Calculated properties

At the PBEsol level, ordered In₀.₂₅Ga₀.₂₅Al₀.₅Sb₀.₂₅As₀.₇₅ (Cm) (remark: doubtful: the gap is so narrow that the bands may be inverted) shows a me* of 0.04 mₑ.
At the r2SCAN level, RbLiO (F4̄3m) shows a me* of 0.43 mₑ.
According to PBEsol, Be2HgZnS4 (R3m) has a me* of 0.23 mₑ.
At the GLLB-SC level, Cd2Mg2STeSe2 (Amm2) shows a me* of 0.19 mₑ.
At the r²SCAN+D3(BJ) level, YScV2O8 (I-4) shows a me* of 2.16 mₑ.
At the PBEsol level, Ca₄SbTe₂Cl (I4/mmm) (remark: doubtful) shows a me* of 0.36 mₑ.
At the r2SCAN level, CsGaPH (P3m1) shows a me* of 0.17 mₑ.
According to HLE17, CaZrGeO₅ (C2/c) has a me* of 0.72 mₑ.
At the r2SCAN level, NaLi₂YAs₂ (P3̄m1) shows a me* of 0.45 mₑ.
At the PBEsol level, LiCdSeCl (R3m) shows a me* of 0.18 mₑ.
According to PBEsol, BaSr₂As₂ (P3̄m1) (remark: doubtful: two programs disagree under PBEsol) has a me* of 0.61 mₑ.
At the PBEsol level, Ca₃PBr₃ (Pm3̄m) shows a me* of 0.39 mₑ.
According to PBEsol, TlSrBr₃ (R3c) has a me* of 1.11 mₑ.
According to r2SCAN, Ra4As3PH4 (R3m) has a me* of 0.46 mₑ.
At the r2SCAN level, ordered Mg₀.₄Zn₀.₆S₀.₈Se₀.₂ (Imm2) shows a me* of 0.21 mₑ.
At the r2SCAN level, aluminum thiophosphate (AlPS₄) (I4̄) shows a me* of 0.84 mₑ.
At the r2SCAN level, AgScGeS4 (I-4) shows a me* of 0.96 mₑ.
According to WC, Cs₂SrZn₂S₄ (C2/m) has a me* of 0.27 mₑ.
According to HSE12, InGa₂SbAs₂ (Imm2) has a me* of 0.05 mₑ.
At the WC level, silicon diselenide (SiSe₂) (I4̄2d) shows a me* of 0.49 mₑ.
According to rVV10, InBiCl₆ (P312) has a me* of 0.73 mₑ.
At the LDA level, PbGa₂Te₄ (Cccm) shows a me* of 0.23 mₑ.
At the PBEsol level, ordered Hf₀.₅Zr₁.₅N₂Se (Cm) shows a me* of 0.41 mₑ.
According to PBEsol, ordered AgAl₀.₅Ga₀.₅STe (P1) has a me* of 0.12 mₑ.